{"formula": "CsMo3O8", "sg": "P-3m1", "xc": "r2SCAN+U", "magnetization M [μB per atom]": 0.00}
{"formula": "KPSe2S", "sg": "Immm", "xc": "r2SCAN", "optical dielectric constant calculated with r2SCAN": 4.77}
{"formula": "CaCu2S2", "sg": "P-3m1", "xc": "HSE06", "atomic volume [A^3/atom]": 17.5}
{"formula": "FeV2S4", "sg": "C2/m", "xc": "r2SCAN", "largest atomic magnetic moment [Bohr magnetons]": 3.28, "spontaneous magnetization [T]": 0.00, "absolute value of the spin polarization at E_F [%]": 100, "energy gain of the FM state over the most stable alternative spin configuration [meV per magnetic atom]": -54}
{"formula": "spinel manganese thiochromite", "sg": "Fd-3m", "xc": "r2SCAN", "ρ [g cm⁻³]": 3.70, "energy relative to competing phases [meV per atom]": -26, "cohesive energy per atom [eV/atom]": 4.25}
{"formula": "Li2Sr3CuP3", "sg": "P-62m", "xc": "r2SCAN+rVV10", "atomic volume [A^3/atom]": 21.7}
{"formula": "Cd3MnSe4", "sg": "P-43m", "xc": "r2SCAN", "largest atomic magnetic moment [Bohr magnetons]": 4.32, "spontaneous magnetization [T]": 0.00, "energy gain of the FM state over the most stable alternative spin configuration [meV per magnetic atom]": -8}
{"formula": "Lu4(CN2)3Cl6", "sg": "C2", "xc": "PBE", "ρ [g cm⁻³]": 3.95, "energy relative to competing phases [meV per atom]": 6, "cohesive energy per atom [eV/atom]": 5.64}